We ran PBE0-D3(BJ) on the gas-phase reaction Ge(NiPr2)4 → Ge(NiPr2)3 + NiPr2 (remark: not checked against measurements) and found that its bond dissociation enthalpy at 298 K is 208.3 kJ mol⁻¹ and its reaction entropy at 298 K and 1 bar is 240 J/(mol K).
We ran r2SCAN meta-GGA on the (100) face of cubic CoSi2 (Fm-3m) (fluorite-type structure, 15.9 Å slab, relaxed in the 1×1 cell, cut between atomic planes 1.33 Å apart, with Co outermost on one side and Si on the other, on the side cut with Co outermost, for the Si atom 1.24 Å below the outermost atom) (remark: r2SCAN probably overstates the clean faces' magnetism) and found that its outward relaxation relative to the bulk-terminated position is 0.00 Å, its lateral displacement relative to the bulk-terminated position is 0.00 Å, its partial charge from Bader analysis is 0.67 e, its shortest silicon-cobalt distance is 2.249 Å and its atomic magnetic moment is 0.00 μB.
We ran ωB97M-V//ωB97X-D3(BJ) on the gas-phase dissociation CuCp(SMe2)⁺ → Cu(SMe2) + Cp⁺ (remark: not checked against measurements) and found that its dissociation energy (T = 0 K) is 4.90 eV.
We ran r2SCAN on HSE06 geometries on N on O's site next to interstitial H in monoclinic HfO2 (P21/c) (charge -1, spin 1/2, on the O site with 3 Hf at a mean 2.08 Å, about C1 symmetry, nucleus: Hf with 7 O at 2.02 to 2.26 Å, 3.31 Å from the atom with the most spin) (remark: hardly checked against measurements for such a metal; this charge is never the stable one; the orbital term is left out, and may be large; the isotropic part lacks core polarization) and found that its isotropic component of the ¹⁷⁷Hf hyperfine tensor is -11.2 MHz and its axial part (A∥ − A_iso)/2 of the ¹⁷⁷Hf hyperfine tensor is 1.73 MHz.
We ran ωB97X-D3(BJ) on gaseous n-C3F7I (name: heptafluoro-1-iodopropane) and found that its r_min(C–F bond) is 1.331 Å, its max. C-F bond distance is 1.345 Å, its bond distance R(C-C) is 1.559 Å and its bond distance d(C–I) is 2.132 Å.
We ran ωB97M-V//ωB97X-D3(BJ) on gaseous SnF4(PH3) (name: tetrafluoro(phosphine)tin) (remark: not checked against measurements) and found that its ionisation energy (vertical) is 11.98 eV, its adiabatic IE to a weakly bound cationic complex of fragments is 9.96 eV, its EA_vert is 0.59 eV, its adiabatic electron affinity (anion is a weakly bound complex of fragments) is 2.12 eV and its VDE of the anionic complex of weakly interacting fragments is 4.19 eV.
When MeOH adsorbed on Si(100)-(2×1), with one Cl on each dimer atom (coverage 0.85 per nm², intact) is calculated with r2SCAN+rVV10 in VASP (remark: not checked against measurements), the adsorption energy, negative when adsorption is favourable is -0.23 eV.
We ran rev-vdW-DF2//r2SCAN+rVV10 on the reaction O-H* + HfCl4 → O-HfCl3* + HCl at a full inhibitor layer of butyl(dimethylamino)dimethylsilane (bound by SiMe2(nBu)(NMe2) + H* → SiC6H15* + C2H7N; 2.1 per nm²) on OH-terminated amorphous SiO2 (4.1 OH nm⁻²) (1.45 nm² cell) (remark: not checked against measurements; one patch of a glass that a learned potential made; the separated products may be too high; the slab has a lower form) and found that its ΔE_rxn (separated reactants → separated products) is 0.13 eV.
We ran r2SCAN meta-GGA on an H interstitial near the interface of pseudomorphic Al0.25Ga0.75N with GaN(0001) (2.5 Å into the GaN from interface 2, the N face, (000-1), of GaN against Al0.25Ga0.75N, bonded to 1 N at charge +1, bonded to 3 Ga at charge -1) (remark: one site in one model; the same calculation in HSE06 missed its lab check) and found that its effective correlation energy U_eff at charge state 0 is -1.54 eV.
We ran r2SCAN+rVV10 on the reaction NH3(g) → NH2* + H* (dissociative adsorption; NH2 goes to the Ga atom and H to the N atom) at two bonded surface atoms (bare Ga and bare N) on clean GaN(10-10) with one Al atom substituted at the nearest same-type surface site not bonded to the reaction site (1.32 nm² cell) and found that its zero-point energy correction to the transition-state energy relative to the separated reactants is -0.02 eV and its zero-point vibrational contribution to the energy of reaction, with the separated reactants as the zero of energy and the product as the final state is 0.08 eV.
When the gas-phase electron-impact dissociative ionization LaF + e⁻ → La⁺ + F + 2e⁻ is calculated with B2GP-PLYP-D3(BJ)//ωB97X-D3(BJ) (remark: not checked against measurements; an atom's spin-orbit lowering may be too small), the thermodynamic threshold (T = 0 K) is 12.20 eV.
We ran PBE0-D3(BJ)/SMD//B3LYP-D4 on Si–O bond scission in Si(OSiH3)2(CH3)–OSiH3 (low-k SiCOH cluster model) by HF together with H3O⁺ in water (3 further explicit waters, etchant at 1 mol/L, its parts already together, direct path with no adduct) (remark: this method missed its lab check) and found that its complexation free energy at 25 °C (reactant complex minus separated reactants) is 27.7 kJ mol⁻¹, its Gibbs free energy of the transition state (Si–F formation, Si–O cleavage, 3 H transfers) relative to the separated reactants at 25 °C is 90.1 kJ mol⁻¹ and its G_rel of the product complex (25 °C, reference: infinitely separated reactants) is 24.2 kJ mol⁻¹.
When the (H_i + C_O) complex in monoclinic ZrO2 (P2_1/c) (charge +3, at a 3-fold site of O, C1 symmetry, local vibrational mode: the 2nd highest of 5, a bend or wag of H across its bond to C) is calculated with r2SCAN meta-GGA, the mode kinetic energy fraction on the defect H is 0.93, the mode kinetic energy fraction on the defect C is 0.04 and the fraction of the mode's kinetic energy on one O atom 1.44 Å from the defect C atom is 0.03.
We ran HSE06 hybrid DFT on O vacancy close to the Si(001)/Si4O5N2 interface (4.7 Å into the amorphous Si4O5N2 from interface 1, at a site bonded to 2 Si) (remark: one site in one model; the defect moves or rebonds away from this site; this method missed its lab check) and found that its Fermi contact coupling of 29Si at the atom carrying the most spin, charge state +1 is -1157.4 MHz.
When the reaction Ge2H6 → GeH2(GeH3)* + H* on bare Ge(100) slab with buckled Ge–Ge dimers in p(2×2) periodicity (1.28 nm² cell) is calculated with optB88-vdW//r2SCAN+rVV10 (remark: not checked against measurements), the ΔE_rxn (separated reactants → adsorbed products) is -1.40 eV.
When the reaction Ru(EtCp)(dmpd)* → Ru(CH3C(CH)CHC(CH2)CH3)(EtCp)* + H* on Ru(0001) precovered with 5.0 H per nm² (1.59 nm² cell, dmpd: 2,4-dimethylpentadienyl) is calculated with harmonic transition-state theory on r2SCAN+rVV10//rev-vdW-DF2 (remark: the same calculation in rev-vdW-DF2 missed its lab check on clean surfaces' barriers; the search may have missed a lower arrangement of the layer; any barrier to entering the layer is left out; may be too fast, as any rise to the separated fragments isn't counted), the log₁₀ of the reaction probability per gas-surface collision at 300 °C, without blocking by the layer is 0.0.